Computed values

Ir (Fm-3m), brittle cleavage on a (111) plane containing an interstitial hydrogen layer, H coverage 15.63 atoms nm⁻² or 1 per primitive 1×1 cell of the plane, no net cell charge, cut through a 2.22 Å interlayer gap, H embedded in the bulk before separation by DFT (r2SCAN) → QTAIM atomic charge q(H) -0.03 e, nearest H–Ir separation 1.772 Å